Calculated properties

α-Al2O3 in R-3c, C on Al's site next to a vacancy of Al, charge -1, spin 1/2, about C1 symmetry, nucleus: Al with 6 O at 1.80 to 2.05 Å, 1.94 Å from the atom with the most spin by DD-PBE0 on HSE06 geometries (remark: the isotropic part lacks core polarization) => ²⁷Al isotropic hyperfine coupling constant -20.2 MHz, axial hyperfine coupling constant b of ²⁷Al with A∥ = a + 2b 1.12 MHz
wurtzite AlN, missing aluminum atom neighboring a carbon-for-nitrogen substitution, charge -1, spin 1/2, about Cs symmetry, nucleus: Al with 4 N at 1.86 to 1.89 Å, 1.89 Å from the atom with the most spin by DD-PBE0 on HSE06 geometries (remark: this charge is never the stable one; the isotropic part lacks core polarization) => ²⁷Al isotropic hyperfine coupling constant -24.4 MHz, axial hyperfine coupling constant b of ²⁷Al with A∥ = a + 2b 1.14 MHz